Simulation summary

Calculations on IrIn6 [P4/mmm, tetragonal] with r²SCAN yield a volume of 24.0 Å^3/atom.

Calculations on Mn3FeNi2 [P4/mmm, tetragonal] (+3% equibiaxial strain in (110)) with r²SCAN yield an a-axis lattice constant of 2.928 Å, a c-axis length of 9.008 Å, a ρ of 7.275 g/cm³, a nearest-neighbor distance averaged over all atoms of 2.515 Å, a shortest Ni–neighbor distance in the first coordination shell of 2.497 Å and a maximum distance from Ni to its first-shell neighbors of 3.057 Å.

With HSE, we obtain for ordered Mg0.5Cd0.5GeAs2 [I-4, tetragonal] (pressure: 2 GPa) a volume of 24.2 Å^3/atom.

With GGA-PBEsol, we obtain for CdHgZnS3 [Cm, monoclinic] (remark: doubtful) a static relative permittivity of 12.9.

Calculations on SrYIn4 [I-4m2] with GGA-PBEsol yield a formation energy from the elements of -0.34 eV/atom.

With PET-MAD-S 1.6 (machine-learned potential), we obtain for Ca3Zn2P4 [C2/m, monoclinic] a formation energy from the elements of -1.03 eV/atom.

Calculations on CsGaSbH [P3m1] with LDA (remark: doubtful: the k-mesh, or the interpolation on it, may be too coarse) yield an average ε_∞ of 11.03.

With GGA-PBEsol, we obtain for LuAlO3 [R-3c] a volume of 9.9 Å^3/atom.

Calculations on Ba2LaNbO6 [R-3, rhombohedral] (same cell size and shape as Ba2LaBiO6) with r²SCAN yield a nearest-neighbor distance averaged over all atoms of 2.220 Å and a mean Nb-site bond distance (CN = 6) of 2.026 Å.

With GFN1-xTB (tight binding), we obtain for SnSi6C [P-42m, tetragonal] a C11 of 145.0 GPa, a C12 of 83.38 GPa, a C13 of 80.86 GPa, a C33 of 135.5 GPa and a C44 of 49.55 GPa.

Calculations on Ni6SiAs [P4/mmm, tetragonal] with HSE (remark: doubtful: the average over energy may be far from the value at the Fermi level itself, and can even change the other way) yield a density of states within about 0.2 eV of the Fermi energy of 0.299 states/eV per atom.

Calculations on ordered In0.6Al0.4P0.6As0.4 [Imm2, orthorhombic] (+2% equibiaxial strain in (001)) with WC yield a ΔE vs. the undeformed cell of 5.513 meV/atom and a mean in-plane stress σ_∥ (positive = tensile) of 1.746 GPa.